In₂B₂P₃As [No. 115] was studied in PET-OMAD-S (machine-learned potential), where its enthalpy of formation equals 0.05 eV atom⁻¹.